First-principles data

Crystal	Space group	Theory	E_form [eV atom⁻¹]
VTiCoSi2	I-4m2	PET-OMat-S (machine-learned potential)	-0.18